Calculated properties

At the LDA level, a neutral Sn vacancy (site 1 of 3) in TiSn3NbS10 in P3m1 (45-atom cell, from the pure elements) (remark: doubtful: it includes the strain energy of another functional's geometry) shows an E_f of 5.78 eV. According to HSE, the neutral Ca vacancy in CaY6Se8 in Fm-3m, cubic (60-atom cell, from the pure elements) (remark: doubtful: it includes the strain energy of another functional's geometry) has an E_f of 1.93 eV. At the vdW-DF-C09 level, the neutral Sr vacancy in SrTa3O6 in R3m, rhombohedral (50-atom cell, from the pure elements) (remark: doubtful: it includes the strain energy of another functional's geometry) shows an E_f of -1.75 eV. At the LDA level, the neutral Si vacancy (next to 2 Si and 2 Sn) in ordered Sn0.375Si0.625 in P-4m2, tetragonal (32-atom cell, Sn-rich) (remark: doubtful: it includes the strain energy of another functional's geometry) shows an E_f of 2.45 eV. At the rMS-RPBEl level, a neutral Al vacancy (site 2 of 3) in RuCo2Ni3Al6 in I4mm (24-atom cell, from the pure elements) (remark: doubtful: it includes the strain energy of another functional's geometry) shows an E_f of 3.18 eV. At the HSE level, the neutral He interstitial in SrPdZnGe2 in I-4m2, tetragonal (25-atom cell, from the pure elements) (remark: doubtful: it includes the strain energy of another functional's geometry) shows an E_f of 1.74 eV. At the r2SCAN+SOC level, the neutral Pd vacancy in Ca2Pd3Si in R-3m, rhombohedral (24-atom cell, from the pure elements) (remark: doubtful: it includes the strain energy of another functional's geometry) shows an E_f of 1.98 eV. According to r2SCAN+rVV10, the neutral Ag vacancy in AuAg4In7 in Amm2, orthorhombic (24-atom cell, from the pure elements) (remark: doubtful: it includes the strain energy of another functional's geometry) has an E_f of 0.50 eV.